Calculated properties

r2SCAN predicts that PtF3 [R-3] has a total spin magnetic moment with spin-orbit coupling of 0.96 μB per formula unit.